We ran PBEsol on the (11-20) surface of Mn4AuC2As (space group P-6m2) (5.9 Å film) and found that its density of states within about 0.2 eV of the Fermi level is 0.573 states/eV per atom, its spin polarisation near the Fermi level is -30.49 % and its largest spin moment on one atom is 2.583 μB.
When the (111) face of cubic Sc6Si2C (space group Fm-3m) (15.0 Å thick film) is calculated with HSE12s, the density of states within about 0.2 eV of the Fermi level is 0.796 states/eV per atom.
When the (101) face of tetragonal TaV2Mn3 intermetallic (space group P4/mmm) (8.3 Å thick film) is calculated with SG4, the density of states within about 0.2 eV of the Fermi level is 0.947 states/eV per atom.
When a neutral Sn-on-Se antisite defect (SnSe) (site 4 of 4) in triclinic lead tin selenide (Pb7SnSe8) (space group P-1) (32-atom supercell, referenced to the pure elements) is calculated with PBEsol (remark: doubtful), the formation energy is 2.25 eV.
We ran r²SCAN on Ga incorporated on the Si sublattice (GaSi) in orthorhombic Sc7Si2Te2 (space group Imm2) (sublattice concentration 1/6) and found that its lattice constant a is 4.011 Å, its lattice constant b is 13.79 Å, its lattice constant c is 8.847 Å, its mean distance from the doped site to its 9 nearest neighbours is 2.908 Å and its change in volume per atom is 0.423 %.
When the (11-20) face of trigonal Co2Ag3Cu intermetallic (space group P3m1) (6.7 Å thick film) is calculated with PBEsol, the work function is 4.43 eV.
When the (100) face of tetragonal HfNbAg intermetallic (space group P4/nmm) (5.1 Å thick film) is calculated with PBEsol, the surface energy is 2.09 J/m2.
We ran MS2 on the (100) face of orthorhombic magnesium cadmium zinc sulfide (MgCdZnS3) (space group Imm2) (7.9 Å thick film) and found that its ionization energy is 6.23 eV.